First-principles data

With PET-MAD-S 1.6+D3(BJ) (machine-learned potential), we obtain for Zr2TiSn2Se10 [P3m1] a V/N of 25.0 A^3/atom.
Calculations on monoclinic ordered CdS0.4Se0.2Te0.4 [#8] with Stillinger-Weber (force field) yield a V/N of 28.8 A^3/atom.
Calculations on trigonal Ga2AlAg3S6 [#159] (under uniaxial strain of +0.8% in the [11-20] direction) with DFT-PBEsol yield a V/N of 18.2 A^3/atom.
With PET-MAD-S 1.6 (machine-learned potential), we obtain for tetragonal Al2Cu2PtIrHf2 [#99] a V/N of 15.4 A^3/atom.
Calculations on monoclinic ordered CuInS1.5Te0.5 [#5] (under 3 GPa) with DFT-r2SCAN yield a V/N of 22.3 A^3/atom.
Calculations on monoclinic ordered CuIn0.5Al0.5O2 [#10] ((100) biaxial strain, ε = +0.5%) with SevenNet-l3i5 (machine-learned potential) yield a V/N of 12.2 A^3/atom.
With rev-vdW-DF2, we obtain for GaSCl [Amm2] (+0.75% biaxial strain in the (001) plane) a V/N of 26.4 A^3/atom.
With SevenNet-0 (machine-learned potential), we obtain for Mn2RuPd6 [Fmmm] a V/N of 14.2 A^3/atom.
With r²SCAN+rVV10, we obtain for trigonal Ge3Cl2Br4 [#164] ((0001) biaxial strain, ε = +1.2%) a V/N of 28.2 A^3/atom.
With DFT-PBEsol, we obtain for tetragonal NiCo2Mn [#123] (remark: not the ground state; doubtful) a V/N of 10.1 A^3/atom.
With MACE-MPA-0 (machine-learned potential), we obtain for monoclinic ordered Na0.5Li0.5RuO3 [#5] (remark: doubtful: it relaxed to a cell whose proportions differ from the given one's by over 8%) a V/N of 12.9 A^3/atom.
Calculations on rhombohedral Cu4AgIr2Ru [#166] with DFT-r2SCAN yield a V/N of 13.1 A^3/atom.
With DFT-PBEsol, we obtain for monoclinic HgCuCs4As2 [#12] a V/N of 34.5 A^3/atom.
With rVV10, we obtain for trigonal Rh3Mn2Ge [#164] a V/N of 14.3 A^3/atom.
With DFT-PBEsol, we obtain for trigonal ZnHgCdTe3 [#156] a V/N of 32.2 A^3/atom.
With PET-OMat-S (machine-learned potential), we obtain for tetragonal Nb2CoLaO7Br [#123] a V/N of 15.5 A^3/atom.
Calculations on cubic InYb3C [#221] (under uniaxial strain of -0.5% in the [111] direction) with CHGNet 0.3.0 (machine-learned potential) yield a V/N of 25.4 A^3/atom.
With DFT-PBEsol, we obtain for UCo4Pb [F-43m] a V/N of 13.8 A^3/atom.
With DFT-PBEsol, we obtain for tetragonal Al4Ba [#139] ((001) biaxial strain, ε = +1.5%) a V/N of 23.4 A^3/atom.
Calculations on tetragonal TlFe7N2 [#123] with DFT-PBEsol yield a V/N of 10.8 A^3/atom.
Calculations on rhombohedral Hf2Mo2C3 [#160] with SG4 yield a V/N of 12.4 A^3/atom.
Calculations on monoclinic AlNiCl6 [#12] with r²SCAN+rVV10 yield a V/N of 21.2 A^3/atom.
With PET-MAD-S 1.6 (machine-learned potential), we obtain for monoclinic ordered MoTa0.5Nb0.5As3 [#8] (under 3 GPa) a V/N of 17.9 A^3/atom.
With PET-OMat-S (machine-learned potential), we obtain for trigonal Co2Fe7 [#164] ((0001) biaxial strain, ε = +0.5%) a V/N of 11.6 A^3/atom.